{"formula": "PbPu₃H", "sg": "No. 221", "xc": "r²SCAN", "saturation magnetic polarisation Js [T]": 1.89, "P(EF) [%]": 95}